DFT results

According to DFT-PBEsol, Cs2MnF5 (P4/mmm, #123) (remark: not the ground state) has an average volume per atom of 21.1 Å3/atom.